Computed values

With optB86b-vdW, we obtain for TaRu3 in I4/mmm a theoretical VBM–CBM gap of 0.00 eV. Calculations on orthorhombic VPd in Pmma, #51 with vdW-DF yield a heat of formation of -0.14 eV per atom. With AM05, we obtain for AgScGeS4 in I-4 a theoretical VBM–CBM gap of 1.52 eV. Calculations on RbAlSbH in P3m1 with SevenNet-0+D3(BJ) (machine-learned potential) (remark: without LO-TO splitting) yield a maximum zone-center phonon frequency (no LO-TO splitting) of 1566 cm^-1.